Relaxed structures from a DFT study of these cases:
- RuO4 adsorbed on a full inhibitor layer of butyltrihydroxysilane (bound by Si(nBu)(OH)3 → SiC4H11O3* + ½ H2; 5.4 per nm²) on bare Cu(111)
- the reaction [C4H10O3Si]H* + RuO4 → [C4H10O3Si]ORuO2(OH)* at a full inhibitor layer of butyltrihydroxysilane (bound by Si(nBu)(OH)3 → SiC4H11O3* + ½ H2; 5.4 per nm²) on bare Cu(111)
- the reaction RuO4 → RuO3* + O* at a full inhibitor layer of butyltrihydroxysilane (bound by Si(nBu)(OH)3 → SiC4H11O3* + ½ H2; 5.4 per nm²) on bare Cu(111)
- RuO4 adsorbed on a full inhibitor layer of butyltrihydroxysilane (bound by Si(nBu)(OH)3 → SiC4H11O3* + ½ H2; 5.4 per nm²), less one molecule per cell, on bare Cu(111)
- the reaction RuO4 → RuO3* + O* at a full inhibitor layer of butyltrihydroxysilane (bound by Si(nBu)(OH)3 → SiC4H11O3* + ½ H2; 5.4 per nm²), less one molecule per cell, on bare Cu(111)
- the reaction RuO4 → RuO4* (between the inhibitors) at a full inhibitor layer of butyltrihydroxysilane (bound by Si(nBu)(OH)3 → SiC4H11O3* + ½ H2; 5.4 per nm²), less one molecule per cell, on bare Cu(111)

They can include metastable forms and reference structures, such as a clean host or a free molecule. Learned potentials proposed many of the starting structures, and made any amorphous part.

A slab (C28Cu108H77O25RuSi7), relaxed in r2SCAN+rVV10 with the first 54 atoms held:
246
Lattice="13.0813 0 0 -6.5407 11.3288 0 0 0 27.5" pbc="T T F"
Cu 2.907 0 6
Cu 7.267 0 6
Cu 11.628 0 6
Cu 0.727 1.259 6
Cu 5.087 1.259 6
Cu 9.448 1.259 6
Cu -1.454 2.518 6
Cu 2.907 2.518 6
Cu 7.267 2.518 6
Cu 0.727 3.776 6
Cu 5.087 3.776 6
Cu 9.448 3.776 6
Cu -1.454 5.035 6
Cu 2.907 5.035 6
Cu 7.267 5.035 6
Cu -3.634 6.294 6
Cu 0.727 6.294 6
Cu 5.087 6.294 6
Cu -1.454 7.553 6
Cu 2.907 7.553 6
Cu 7.267 7.553 6
Cu -3.634 8.811 6
Cu 0.727 8.811 6
Cu 5.087 8.811 6
Cu -5.814 10.07 6
Cu -1.453 10.07 6
Cu 2.907 10.07 6
Cu 1.454 0 8.055
Cu 5.814 0 8.055
Cu 10.174 0 8.055
Cu -0.727 1.259 8.055
Cu 3.634 1.259 8.055
Cu 7.994 1.259 8.055
Cu 1.454 2.518 8.055
Cu 5.814 2.518 8.055
Cu 10.174 2.518 8.055
Cu -0.727 3.776 8.055
Cu 3.634 3.776 8.055
Cu 7.994 3.776 8.055
Cu -2.907 5.035 8.055
Cu 1.454 5.035 8.055
Cu 5.814 5.035 8.055
Cu -0.727 6.294 8.055
Cu 3.634 6.294 8.055
Cu 7.994 6.294 8.055
Cu -2.907 7.553 8.055
Cu 1.454 7.553 8.055
Cu 5.814 7.553 8.055
Cu -5.087 8.811 8.055
Cu -0.727 8.811 8.055
Cu 3.634 8.811 8.055
Cu -2.907 10.07 8.055
Cu 1.454 10.07 8.055
Cu 5.814 10.07 8.055
Cu 13.051 0.006 10.137
Cu 2.157 1.228 10.128
Cu 10.883 1.225 10.083
Cu 6.509 1.255 10.131
Cu 0.013 2.507 10.112
Cu 4.364 2.502 10.12
Cu 8.694 2.478 10.114
Cu 2.177 3.764 10.074
Cu 6.535 3.755 10.143
Cu 10.89 3.769 10.077
Cu -0.025 5.026 10.112
Cu 4.356 5.02 10.127
Cu 8.705 5.018 10.065
Cu -2.19 6.277 10.127
Cu 2.166 6.276 10.074
Cu 6.541 6.272 10.137
Cu -0.018 7.518 10.105
Cu 4.377 7.542 10.116
Cu 8.713 7.535 10.098
Cu -2.169 8.795 10.122
Cu 2.177 8.809 10.065
Cu 6.529 8.783 10.11
Cu 4.375 10.039 10.117
Cu -4.362 10.066 10.093
Cu -0.032 10.063 10.085
Cu 2.167 11.314 10.072
Cu -2.204 11.31 10.171
Cu 11.603 2.499 12.05
Cu 2.892 7.557 12.048
Cu 9.435 1.258 12.133
Cu 2.879 2.498 12.071
Cu 0.702 3.739 12.112
Cu 9.433 3.718 12.05
Cu 2.927 5.038 12.097
Cu 7.283 4.994 12.136
Cu 0.699 6.345 12.144
Cu 5.083 6.302 12.15
Cu 9.44 6.282 12.099
Cu -3.636 8.811 12.087
Cu 0.728 8.795 12.051
Cu 2.867 10.003 12.069
Cu 7.261 10.07 12.073
Cu 0.713 11.283 12.07
Cu 5.043 1.218 12.202
Cu 0.672 1.27 12.237
Cu 7.267 2.453 12.199
Cu 5.066 3.759 12.167
Cu -1.489 4.951 12.171
Cu -1.463 7.513 12.17
Cu 7.298 7.586 12.153
Cu 5.107 8.814 12.227
Cu -1.443 10.041 12.202
Cu -3.7 11.312 12.22
Cu 5.096 11.316 12.194
O 1.46 5.08 13.478
O 3.517 11.294 13.538
O 8.685 5.252 13.732
O 7.311 2.31 14.196
O 5.116 3.862 14.155
O 5.018 6.272 14.197
O -1.245 7.275 14.16
O 5.237 8.826 14.217
O 5.014 1.254 14.305
O 0.455 1.404 14.323
O -1.811 4.968 14.331
H 7.859 6.48 14.305
O -1.128 9.898 14.271
O 2.667 0.002 14.39
H 5.133 5.257 14.369
H -1.542 6.042 14.361
O 7.449 7.391 14.398
H 7.549 0.805 14.596
H 4.124 0.965 14.592
H 3.513 8.703 14.598
H -0.288 10.346 14.557
H -3.612 10.381 14.575
H 0.293 2.317 14.722
H 8.753 2.67 14.68
O 2.6 9.053 14.708
Si 5.852 2.591 14.844
O 9.683 3.002 14.846
H 3.606 3.639 14.752
Si 9.731 4.625 14.836
H 6.256 9.954 14.826
O 1.149 11.149 14.754
Si 5.852 7.504 14.907
H -4.11 8.268 14.863
O -3.327 8.855 14.856
Si 2.737 10.688 14.855
Si 1.584 4.559 15.034
Si -1.706 8.546 15.023
O 2.709 3.381 15.085
H -0.627 4.16 15.054
Si 1.274 0.337 15.271
O 0.204 3.719 15.376
O 6.991 10.293 15.398
H 1.442 6.879 15.795
C 1.862 5.956 16.213
H 2.943 6.128 16.285
H 4.646 10.917 16.284
H -3.458 6.468 16.449
C 3.585 11.165 16.425
C 9.355 5.402 16.481
H 10.094 0.924 16.557
H 8.261 5.393 16.599
C 5.867 2.816 16.677
C 5.714 7.36 16.748
H 2.551 1.684 16.823
H 6.14 3.87 16.838
C -1.177 8.531 16.79
H -0.095 8.723 16.79
C 1.778 0.918 16.944
H 5.758 6.287 16.989
H 4.691 7.654 17.022
H 7.811 1.953 17.109
H 4.837 2.753 17.051
H -1.849 10.562 17.137
H -1.296 7.533 17.231
H 7.743 7.86 17.334
H 2.269 0.054 17.415
H 0.163 2.286 17.398
H 6.625 9.194 17.44
H 6.467 0.889 17.473
C 6.792 1.937 17.52
H 0.201 5.552 17.537
H 2.965 9.361 17.456
H -2.002 4.737 17.63
C 1.288 5.684 17.61
C 6.716 8.121 17.624
C -1.895 9.585 17.639
C 9.986 4.755 17.719
H -2.962 9.336 17.707
C 3.052 10.435 17.664
H 9.674 3.705 17.78
C 0.675 1.44 17.87
H 2.035 10.779 17.892
H -0.085 0.665 18.023
H 1.677 4.735 18
H 1.274 7.753 18.202
C 1.593 6.788 18.613
H 4.944 10.258 18.649
H 2.679 6.86 18.741
O 4.414 4.925 18.818
H -3.147 6.519 18.944
C 3.939 10.624 18.89
C 6.821 2.408 18.968
H 7.15 3.454 18.992
H 8.487 5.539 19.032
C 9.581 5.481 18.999
C -1.318 9.726 19.042
H -0.25 9.962 18.964
H 10.595 0.367 19.091
H 2.048 2.594 19.057
C 6.526 7.842 19.108
C 1.227 1.885 19.221
H 4.534 0.432 19.344
H 6.685 6.776 19.304
H 5.797 2.414 19.355
H 5.485 8.044 19.383
H 8.732 1.54 19.507
H -0.264 3.399 19.595
H -1.375 8.759 19.554
H 1.674 1.025 19.734
H -4.576 8.458 19.742
H -0.172 6.53 19.838
H 7.294 9.741 19.814
H 7.342 0.539 19.924
C 7.703 1.569 19.874
H 3.318 8.834 19.948
C -2.037 10.794 19.854
C 0.916 6.557 19.955
C 7.458 8.671 19.977
H -3.089 10.533 19.995
C 0.165 2.528 20.098
C 3.415 9.907 20.125
H -0.652 1.831 20.306
H 9.759 3.783 20.331
H -1.897 4.82 20.306
C 10.093 4.822 20.269
H 1.22 5.602 20.394
H 2.43 10.284 20.411
Ru 4.463 4.987 20.521
H 1.16 7.342 20.673
H -1.592 10.924 20.841
H 7.719 1.967 20.89
O 3.968 6.526 21.036
H 7.308 8.467 21.039
H 4.082 10.038 20.98
H 0.578 2.86 21.052
O 3.412 3.811 21.146
O 6.048 4.695 21.054
H 9.729 5.339 21.158

A slab (C28Cu108H77O21Si7), relaxed in r2SCAN+rVV10 with the first 54 atoms held:
241
Lattice="13.0813 0 0 -6.5407 11.3288 0 0 0 30" pbc="T T F"
Cu 2.907 0 6
Cu 7.267 0 6
Cu 11.628 0 6
Cu 0.727 1.259 6
Cu 5.087 1.259 6
Cu 9.448 1.259 6
Cu -1.454 2.518 6
Cu 2.907 2.518 6
Cu 7.267 2.518 6
Cu 0.727 3.776 6
Cu 5.087 3.776 6
Cu 9.448 3.776 6
Cu -1.454 5.035 6
Cu 2.907 5.035 6
Cu 7.267 5.035 6
Cu -3.634 6.294 6
Cu 0.727 6.294 6
Cu 5.087 6.294 6
Cu -1.454 7.553 6
Cu 2.907 7.553 6
Cu 7.267 7.553 6
Cu -3.634 8.811 6
Cu 0.727 8.811 6
Cu 5.087 8.811 6
Cu -5.814 10.07 6
Cu -1.453 10.07 6
Cu 2.907 10.07 6
Cu 1.454 0 8.056
Cu 5.814 0 8.056
Cu 10.174 0 8.056
Cu -0.727 1.259 8.056
Cu 3.634 1.259 8.056
Cu 7.994 1.259 8.056
Cu 1.454 2.518 8.056
Cu 5.814 2.518 8.056
Cu 10.174 2.518 8.056
Cu -0.727 3.776 8.056
Cu 3.634 3.776 8.056
Cu 7.994 3.776 8.056
Cu -2.907 5.035 8.056
Cu 1.454 5.035 8.056
Cu 5.814 5.035 8.056
Cu -0.727 6.294 8.056
Cu 3.634 6.294 8.056
Cu 7.994 6.294 8.056
Cu -2.907 7.553 8.056
Cu 1.454 7.553 8.056
Cu 5.814 7.553 8.056
Cu -5.087 8.811 8.056
Cu -0.727 8.811 8.056
Cu 3.634 8.811 8.056
Cu -2.907 10.07 8.056
Cu 1.454 10.07 8.056
Cu 5.814 10.07 8.056
Cu 13.05 0.009 10.137
Cu 2.157 1.227 10.124
Cu 10.883 1.227 10.082
Cu 6.509 1.258 10.129
Cu 0.014 2.508 10.112
Cu 4.366 2.503 10.115
Cu 8.693 2.48 10.114
Cu 2.177 3.767 10.072
Cu 6.535 3.757 10.142
Cu 10.891 3.77 10.075
Cu -0.023 5.026 10.112
Cu 4.355 5.022 10.126
Cu 8.706 5.02 10.063
Cu -2.189 6.278 10.128
Cu 2.166 6.278 10.074
Cu 6.54 6.274 10.132
Cu -0.018 7.518 10.108
Cu 4.377 7.546 10.115
Cu 8.714 7.534 10.09
Cu -2.165 8.796 10.119
Cu 2.178 8.812 10.067
Cu 6.527 8.786 10.107
Cu 4.374 10.042 10.119
Cu -4.364 10.068 10.086
Cu -0.032 10.063 10.084
Cu 2.168 11.316 10.071
Cu -2.202 11.311 10.171
Cu 9.433 3.723 12.046
Cu 2.893 7.561 12.049
Cu 9.434 1.262 12.134
Cu 2.882 2.493 12.059
Cu 11.604 2.5 12.05
Cu 0.703 3.737 12.112
Cu 2.926 5.038 12.097
Cu 7.281 4.998 12.131
Cu 0.7 6.344 12.146
Cu 5.085 6.307 12.147
Cu 9.436 6.286 12.099
Cu 7.3 7.589 12.142
Cu -3.637 8.813 12.068
Cu 0.728 8.797 12.055
Cu 2.865 10.009 12.076
Cu 7.263 10.073 12.07
Cu 0.71 11.286 12.061
Cu 5.043 1.218 12.207
Cu 0.677 1.269 12.24
Cu 7.267 2.456 12.204
Cu 5.063 3.759 12.163
Cu -1.489 4.953 12.168
Cu -1.466 7.518 12.181
Cu 5.109 8.819 12.231
Cu -1.445 10.041 12.209
Cu -3.696 11.307 12.22
Cu 5.096 11.321 12.194
O 1.459 5.072 13.492
O 3.513 11.302 13.552
O 8.677 5.249 13.744
O 7.305 2.324 14.212
O 5.094 3.869 14.159
O 5.039 6.28 14.203
O -1.263 7.281 14.177
O 5.259 8.839 14.231
O 5.014 1.257 14.344
O 0.485 1.419 14.349
O -1.817 4.965 14.345
H 7.877 6.49 14.311
O -1.106 9.907 14.288
H 5.143 5.26 14.364
H -1.554 6.034 14.372
O 7.475 7.402 14.435
O -3.87 11.317 14.419
H 7.554 0.815 14.628
H 4.117 0.971 14.611
H 3.538 8.733 14.63
H -3.591 10.377 14.629
H -0.267 10.361 14.569
H 0.307 2.325 14.749
H 8.734 2.691 14.725
Si 5.844 2.607 14.845
H 3.595 3.672 14.787
O 2.628 9.075 14.783
O 1.16 11.168 14.822
O 9.653 3.024 14.941
Si 9.723 4.641 14.853
Si 5.873 7.513 14.905
H -4.056 8.279 14.901
H 6.269 9.965 14.862
Si 2.75 10.713 14.882
O -3.291 8.874 15.028
H -0.636 4.165 15.076
Si 1.567 4.586 15.053
Si -1.665 8.558 15.056
O 2.717 3.44 15.186
Si 1.286 0.342 15.296
O 0.196 3.739 15.419
O 6.969 10.323 15.467
H 1.271 6.886 15.854
C 1.821 6.008 16.208
H 2.88 6.289 16.153
H 4.667 10.963 16.308
H -3.464 6.542 16.399
C 3.609 11.221 16.441
H 10.12 0.983 16.549
C 9.378 5.472 16.482
H 8.29 5.441 16.643
C 5.867 2.894 16.679
H 6.136 3.956 16.783
C 5.696 7.363 16.751
C -1.048 8.539 16.801
H 0.032 8.74 16.765
H 2.556 1.704 16.852
C 1.797 0.924 16.972
H 5.723 6.287 16.98
H 4.672 7.676 16.996
H 7.815 2.052 17.119
H 4.837 2.83 17.055
H -1.15 7.536 17.235
H -1.712 10.562 17.197
H 2.3 0.063 17.436
H 0.188 2.289 17.439
H 7.715 7.825 17.389
H 6.618 9.176 17.472
H 2.971 9.442 17.498
H 6.477 1.02 17.578
C 6.807 2.066 17.554
H -1.917 4.853 17.555
C 10.078 4.891 17.713
H 0.351 5.528 17.715
C 1.437 5.669 17.653
C 6.687 8.101 17.655
C -1.746 9.578 17.685
C 3.064 10.519 17.689
H -2.812 9.328 17.77
C 0.679 1.42 17.891
H 9.763 3.851 17.857
H 1.873 4.705 17.948
H 2.047 10.873 17.904
H -0.094 0.649 17.991
H 1.505 7.709 18.325
C 1.863 6.73 18.661
H 2.958 6.793 18.669
H 4.945 10.341 18.698
H -2.933 6.722 18.832
H 7.262 3.644 18.932
C 3.94 10.719 18.92
C 6.883 2.615 18.976
C 9.77 5.701 18.969
H -0.081 9.948 18.99
H 10.601 0.463 19.108
H 8.682 5.799 19.062
C 6.459 7.822 19.135
C -1.145 9.698 19.079
H 2.015 2.516 19.166
C 1.189 1.802 19.276
H 6.57 6.748 19.33
H 4.715 0.396 19.445
H 5.869 2.684 19.387
H 5.422 8.068 19.39
H 8.778 1.708 19.504
H -1.185 8.72 19.574
H -0.318 3.298 19.664
H 1.617 0.919 19.764
H -4.631 8.369 19.796
C 7.76 1.779 19.894
H 7.284 9.691 19.853
C -1.862 10.742 19.925
H 7.368 0.763 19.981
C 7.409 8.617 20.021
H 3.284 8.952 19.985
C 0.098 2.409 20.145
C 1.344 6.447 20.063
H 0.251 6.454 20.077
H -2.916 10.481 20.053
H -1.65 5.047 20.201
C -2.739 5.101 20.243
C 3.394 10.025 20.16
H -0.724 1.703 20.295
H 9.97 4.084 20.397
H 1.67 5.463 20.414
H 2.41 10.415 20.428
H 1.688 7.191 20.784
H 7.815 2.202 20.899
H -1.419 10.838 20.918
H 4.053 10.158 21.021
H 0.47 2.703 21.129
H -3.009 5.693 21.12
H 7.239 8.422 21.081

A slab (C28Cu108H77O25RuSi7), relaxed in r2SCAN+rVV10 with the first 54 atoms held:
246
Lattice="13.0813 0 0 -6.5407 11.3288 0 0 0 27.5" pbc="T T F"
Cu 2.907 0 6
Cu 7.267 0 6
Cu 11.628 0 6
Cu 0.727 1.259 6
Cu 5.087 1.259 6
Cu 9.448 1.259 6
Cu -1.454 2.518 6
Cu 2.907 2.518 6
Cu 7.267 2.518 6
Cu 0.727 3.776 6
Cu 5.087 3.776 6
Cu 9.448 3.776 6
Cu -1.454 5.035 6
Cu 2.907 5.035 6
Cu 7.267 5.035 6
Cu -3.634 6.294 6
Cu 0.727 6.294 6
Cu 5.087 6.294 6
Cu -1.454 7.553 6
Cu 2.907 7.553 6
Cu 7.267 7.553 6
Cu -3.634 8.811 6
Cu 0.727 8.811 6
Cu 5.087 8.811 6
Cu -5.814 10.07 6
Cu -1.453 10.07 6
Cu 2.907 10.07 6
Cu 1.454 0 8.055
Cu 5.814 0 8.055
Cu 10.174 0 8.055
Cu -0.727 1.259 8.055
Cu 3.634 1.259 8.055
Cu 7.994 1.259 8.055
Cu 1.454 2.518 8.055
Cu 5.814 2.518 8.055
Cu 10.174 2.518 8.055
Cu -0.727 3.776 8.055
Cu 3.634 3.776 8.055
Cu 7.994 3.776 8.055
Cu -2.907 5.035 8.055
Cu 1.454 5.035 8.055
Cu 5.814 5.035 8.055
Cu -0.727 6.294 8.055
Cu 3.634 6.294 8.055
Cu 7.994 6.294 8.055
Cu -2.907 7.553 8.055
Cu 1.454 7.553 8.055
Cu 5.814 7.553 8.055
Cu -5.087 8.811 8.055
Cu -0.727 8.811 8.055
Cu 3.634 8.811 8.055
Cu -2.907 10.07 8.055
Cu 1.454 10.07 8.055
Cu 5.814 10.07 8.055
Cu 10.893 1.234 10.101
Cu 6.532 1.258 10.092
Cu -0.036 2.488 10.132
Cu 4.329 2.516 10.12
Cu 8.694 2.522 10.088
Cu 2.167 3.725 10.07
Cu 10.894 3.764 10.118
Cu -0.029 5.02 10.095
Cu 4.364 5.007 10.1
Cu 2.163 6.253 10.055
Cu 6.543 6.276 10.132
Cu 4.377 7.528 10.064
Cu 8.725 7.514 10.105
Cu -2.145 8.79 10.104
Cu 2.165 8.808 10.064
Cu 6.537 8.79 10.08
Cu 4.356 10.045 10.124
Cu -4.356 10.057 10.065
Cu -0.02 10.056 10.094
Cu -2.215 11.307 10.1
Cu 2.181 11.321 10.098
Cu 6.512 11.317 10.116
Cu 2.147 1.232 10.167
Cu 6.539 3.777 10.161
Cu 8.714 5.043 10.166
Cu -2.179 6.286 10.17
Cu 0.019 7.527 10.16
Cu 2.94 4.968 12.041
Cu 2.858 7.449 11.977
Cu -3.589 8.788 12.027
Cu -5.786 10.051 12.045
Cu 5.06 1.23 12.057
Cu 9.405 1.255 12.07
Cu 0.684 3.702 12.058
Cu 9.408 3.78 12.112
Cu 5.052 6.245 12.104
Cu 7.329 7.58 12.113
Cu 5.181 8.768 12.138
Cu -1.466 10.114 12.145
Cu 2.889 10.099 12.143
Cu 0.711 11.324 12.089
Cu 0.634 1.227 12.21
Cu 2.884 2.43 12.209
Cu 7.245 2.479 12.179
Cu 11.574 2.488 12.186
Cu 5.072 3.707 12.175
Cu -1.457 4.997 12.18
Cu 7.275 5.042 12.243
Cu 0.732 6.25 12.17
Cu -1.4 7.569 12.207
Cu 0.748 8.818 12.151
Cu -3.671 11.277 12.194
Cu 5.065 11.259 12.183
Cu -3.582 6.318 12.269
O 3.66 8.501 13.331
O 1.624 4.8 13.482
O 10.207 2.159 13.733
O 1.496 9.726 13.788
O 6.677 8.097 13.914
O -1.355 10.581 14.039
O 0.231 1.144 14.123
O 5.036 3.803 14.125
O -4.325 10.771 14.112
O 7.139 2.291 14.191
O -1.358 4.944 14.188
O 4.813 6.195 14.162
O -0.889 7.92 14.17
O 4.402 11.011 14.194
O 2.629 2.555 14.282
H 4.841 5.137 14.262
O 7.287 5.542 14.291
O -3.448 6.501 14.283
H 8.241 5.864 14.401
H 0.007 7.532 14.469
H -3.809 10.013 14.547
H 7.741 1.589 14.608
H -0.7 4.298 14.609
H 3.422 2.156 14.733
Si 6.245 6.768 14.736
H 5.158 10.594 14.72
H 1.804 11.054 14.696
H 4.972 0.609 14.801
H 0.183 2.455 14.808
Si 1.835 3.905 14.838
Ru 2.51 8.488 14.838
H 6.634 9.311 14.816
Si 10.23 1 14.892
H 9.468 3.539 14.906
O 1.378 7.145 14.883
H -3.267 7.997 14.899
Si -1.41 9.28 14.987
Si 0.988 0.064 15.055
Si 5.817 2.766 15.073
O 8.651 0.551 15.161
O 0.328 3.376 15.246
Si -2.576 5.473 15.19
O -3.014 8.911 15.232
O 4.808 1.478 15.287
O 6.499 10.145 15.373
O 9.572 4.196 15.614
H 3.487 5.278 16.02
O 3.218 9.082 16.243
C 2.569 4.755 16.306
H 0.253 10.324 16.403
H 2.639 1.069 16.529
C 10.892 1.482 16.546
H 11.911 1.869 16.466
H 7.215 4.061 16.537
H 1.854 5.551 16.547
H -0.945 6.697 16.493
C 6.222 7.056 16.564
H 8.191 7.943 16.602
C -0.462 9.508 16.567
C 1.614 0.712 16.675
C 6.367 3.393 16.722
H 5.634 7.965 16.746
H 0.153 8.614 16.726
C -1.858 6.154 16.759
H 1.027 1.6 16.932
H 10.289 2.339 16.869
H 5.673 6.238 17.04
H 8.161 6.249 17.073
H 7.486 1.592 17.222
H 5.581 4.003 17.178
H -2.535 6.896 17.196
C 7.622 7.202 17.173
H 3.499 3.074 17.333
H -0.92 4.284 17.337
H 4.859 10.833 17.298
C 2.797 3.889 17.548
C 10.81 0.375 17.604
H -4.351 10.181 17.632
H 9.778 0.014 17.681
C 6.786 2.288 17.702
H 1.86 3.403 17.838
C -1.507 5.084 17.802
H -1.786 10.737 17.764
C -1.248 9.785 17.851
C -4.958 11.067 17.854
H 5.909 1.688 17.979
H -2.013 9.015 18.004
H -5.979 10.701 18.003
H -2.425 4.609 18.168
H 4.213 5.251 18.421
H 0.194 6.126 18.589
C 7.622 7.626 18.64
H 8.336 3.413 18.656
C 3.318 4.698 18.73
H 7.066 8.564 18.733
H 12.325 1.185 18.897
H -4.429 7.854 18.936
H 0.448 10.595 18.879
H 3.124 0.707 18.997
C 11.284 0.848 18.972
C 7.437 2.861 18.956
H 2.577 5.461 18.997
C -0.719 5.655 18.975
C 2.083 0.391 19.137
H 0.229 8.874 19.107
C -0.313 9.826 19.055
H 1.516 1.315 19.308
H 10.705 1.73 19.272
H 6.011 6.347 19.349
H 6.76 3.599 19.4
H -1.297 6.459 19.446
H 0.224 3.79 19.549
H 8.444 1.041 19.562
H 7.625 5.664 19.552
C 7.048 6.59 19.593
H 4.378 3.067 19.686
H 5.194 10.201 19.738
C 3.64 3.834 19.941
C 7.791 1.804 19.991
C -0.357 4.596 20.007
C 4.623 11.087 20.028
H 3.583 10.774 20.149
H -4.02 9.889 20.211
H 2.748 3.321 20.307
H -1.585 11.022 20.344
H 6.894 1.301 20.359
H -1.255 4.145 20.438
C -1.023 10.084 20.373
C -4.575 10.818 20.357
H -5.617 10.554 20.546
H 7.065 6.95 20.624
H -1.734 9.286 20.599
H 8.306 2.238 20.85
H 4.047 4.428 20.762
H 0.236 5.011 20.825
H 11.53 0.091 21.001
H -0.317 10.144 21.204
H -4.183 11.301 21.254
